Simulation summary

formula & system & theory & remark & result \\
\hline
gaseous MoO2H⁻ & triplet, anion of: hydridodioxomolybdenum & ωB97X-D3(BJ) & - & Hirshfeld charge on Mo 0.34 e; partial charge per O atom (Hirshfeld) -0.55 e; Hirshfeld charge on H -0.24 e; Hirshfeld spin population ρ_spin(Mo) 1.90; integrated spin density on each O atom (Hirshfeld partitioning) 0.04; Hirshfeld spin population ρ_spin(H) 0.03 \\
gaseous MoO(OMe) & name: methoxooxomolybdenum & ωB97X-D3(BJ) & - & Hirshfeld charge on Mo 0.60 e; net Hirshfeld charge on the single-atom oxygen ligand of the central molybdenum -0.40 e; sum of Hirshfeld atomic charges over the OCH3 ligand -0.20 e; Hirshfeld spin population ρ_spin(Mo) 2.91; Hirshfeld ρs of the terminal O at the central Mo 0.03; integrated spin density on the MeO moiety (Hirshfeld partitioning) 0.06 \\
gaseous Mo(CO)4(CNMe)⁺ & doublet, cation of: tetracarbonyl(methyl isocyanide)molybdenum & ωB97X-D3(BJ) & - & Hirshfeld charge on Mo 0.44 e; least positive Hirshfeld partial charge among the CO ligands 0.04 e; maximum Hirshfeld ligand charge q_max(CO) 0.10 e; Hirshfeld charge on the methyl isocyanide ligand 0.30 e; Hirshfeld spin population ρ_spin(Mo) 0.73; lowest integrated Hirshfeld spin density on a single carbonyl ligand 0.00 \\
gaseous MoOCl⁻ & triplet, anion of: chlorooxomolybdenum & ωB97X-D3(BJ) & a ground state's spin is unsure & Hirshfeld charge on Mo -0.11 e; Hirshfeld charge on O -0.47 e; Hirshfeld charge on Cl -0.41 e; Hirshfeld spin population ρ_spin(Mo) 2.00; Hirshfeld spin population ρ_spin(O) -0.05; Hirshfeld spin population ρ_spin(Cl) 0.04 \\